Computed values

1. wurtzite ZnO in P6_3mc, pair made of a Na dopant on a Zn site and a Mg dopant on a Zn site: HSE06 (remark: a level of Mg_Zn–Na_Zn(0) may be missing; a level of Na_Zn may be missing) binding energy E_b (positive = bound) for Mg_Zn (q = 0) + Na_Zn (q = -1) + h⁺ ⇌ (Mg_Zn-Na_Zn) (q = 0) 0.07 eV
2. 2H-WS2 in P63/mmc, Nb on W's site next to a vacancy of W: HSE06 binding energy E_b (positive = bound) for Nb_W (q = -1) + v_W (q = 0) ⇌ (Nb_W-v_W) (q = -1) 0.23 eV, binding energy E_b (positive = bound) for Nb_W (q = -1) + v_W (q = -1) ⇌ (Nb_W-v_W) (q = -2) -0.21 eV
3. α-Al2O3, pair made of an Y dopant on an Al site and a Mg dopant on an Al site: PBE0 binding energy E_b (positive = bound) for Mg_Al (q = +1) + Y_Al (q = +1) ⇌ (Mg_Al-Y_Al) (q = +2) 0.23 eV, binding energy E_b (positive = bound) for Mg_Al (q = 0) + Y_Al (q = +1) ⇌ (Mg_Al-Y_Al) (q = +1) 0.41 eV, binding energy E_b (positive = bound) for Mg_Al (q = 0) + Y_Al (q = 0) ⇌ (Mg_Al-Y_Al) (q = 0) 0.42 eV, binding energy E_b (positive = bound) for Mg_Al (q = -1) + Y_Al (q = 0) ⇌ (Mg_Al-Y_Al) (q = -1) 0.02 eV
4. zinc-blende SiGe in F-43m, vacancy of Ge next to interstitial F, an ordered alloy: HSE06 (remark: v_Ge–F_i(+1) can rearrange into a lower defect; v_Ge–F_i can rearrange into a lower defect; v_Ge(0) can rearrange into a lower defect; F_i(+1) can rearrange into a lower defect; F_i can rearrange into a lower defect) binding energy E_b (positive = bound) for Fermi energy at the valence band edge 2.28 eV